DFT results

We ran HSEsol on LaIr in R-3m, No. 166 (remark: doubtful) and found that its average Fermi velocity is 2.942 10⁵ m/s.
We ran HSE06 hybrid DFT on ordered K<sub>1.5</sub>Rb<sub>0.5</sub>PdH<sub>2</sub> in Amm2, No. 38 and found that its computed band gap is 1.50 eV.